Simulation summary

Task: estimate the r²SCAN result for Sc6RuPd (I4/mmm).
Answer: density of states at the Fermi level 0.67 per eV per atom

Task: estimate the r²SCAN result for La2VIr4Si3 (P-4m2).
Answer: density of states at the Fermi level 0.44 per eV per atom

Task: estimate the r²SCAN result for AuGaSn2 (R3m).
Answer: density of states at the Fermi level 0.41 per eV per atom

Q: What does r²SCAN give for Hf4AlGe7 (I-4m2)?
A: The density of states at the Fermi level is 0.20 per eV per atom.

Task: estimate the r²SCAN result for La3MnAl3Sn2 (P-62m).
Answer: density of states at the Fermi level 0.46 per eV per atom

Q: What does r²SCAN give for Mg2Zr2Pd3 (R3m)?
A: The density of states at the Fermi level is 0.40 per eV per atom.

Q: What does r²SCAN give for YPt6Cu (P4/mmm)?
A: The density of states at the Fermi level is 0.97 per eV per atom.

Q: What does r²SCAN give for Sr3ScHf2O9 (P-3m1)?
A: The density of states at the Fermi level is 0.32 per eV per atom.

Q: What does r²SCAN give for Ba4RhAg2 (C2/m)?
A: The density of states at the Fermi level is 0.57 per eV per atom.

Q: What does r²SCAN+rVV10 give for CaYbPBr (R3m)?
A: The density of states at the Fermi level is 0.44 per eV per atom.

Q: What does r²SCAN give for platinum (Pt) (R-3m)?
A: The density of states at the Fermi level is 1.67 per eV per atom.

Task: estimate the r²SCAN result for AgSn5 (Cmmm).
Answer: density of states at the Fermi level 0.50 per eV per atom

Q: What does r²SCAN give for MgMnCu4Al2 (I4_1/amd)?
A: The density of states at the Fermi level is 0.26 per eV per atom.

Q: What does r²SCAN give for ScTi9N9 (P-1)?
A: The density of states at the Fermi level is 0.40 per eV per atom.

Task: estimate the r²SCAN result for TaV4W3 (Pmmm).
Answer: density of states at the Fermi level 1.03 per eV per atom

Q: What does r²SCAN+rVV10 give for Y3Se2 (R-3m)?
A: The density of states at the Fermi level is 0.49 per eV per atom.